RbK₂SbBr₈ [P1̄, #2] by r2SCAN+rVV10 -> field gradient Vzz (Rb) -3.36 ×10²¹ V/m², field gradient's asymmetry (Rb) 0.91, quadrupole coupling size (Rb) 10.8 MHz, highest NQR line (Rb) 6.13 MHz, field gradient Vzz (K) -1.50 ×10²¹ V/m², field gradient's asymmetry (K) 0.75
CaMg₃Ni₂ [P6/mmm, #191] by r2SCAN meta-GGA -> interband ε2 (3 eV) 7.0, interband ε2 (5 eV) 2.8
Mn₁₂Ge₅ [R32, #155] by r2SCAN meta-GGA -> log moment slope with log volume 0.79, hydrostatic bulk modulus 70.7 GPa
SrAg₃F₆ [Cmmm, #65] by r2SCAN meta-GGA (remark: elastically unstable) -> elastic constant (C11) 87.8 GPa, elastic constant (C12) 49.9 GPa, elastic constant (C13) 44.9 GPa, elastic constant (C22) 85.7 GPa, elastic constant (C23) 51.4 GPa, elastic constant (C33) 71.8 GPa
La8Ir3AuTe4 [R-3m] by r2SCAN+rVV10 -> electrons per atom (filled shells, Au 5d) 9.5, band centre from the Fermi level (filled shells, Au 5d) -5.35 eV, electrons per atom (filled shells, Te 5s) 1.6, band centre from the Fermi level (filled shells, Te 5s) -11.33 eV, electrons per atom (filled shells, Te 5p) 4.5, band centre from the Fermi level (filled shells, Te 5p) -3.00 eV
Ba₃PbFe₂O₉ [P3̄m1, #164] by r2SCAN+U -> states at the Fermi level 0.14 per eV per atom
10M martensite Ni₂MnGa [C2/m, #12] by r2SCAN meta-GGA -> nearest neighbours (Ni–Ga) 2.48 Å, nearest neighbours (Ni–Mn) 2.48 Å
W₂Mo [P3̄m1, #164] by r2SCAN meta-GGA -> reflectance (450 nm) 53 %, reflectance (550 nm) 56 %, reflectance (633 nm) 58 %, reflectance (650 nm) 58 %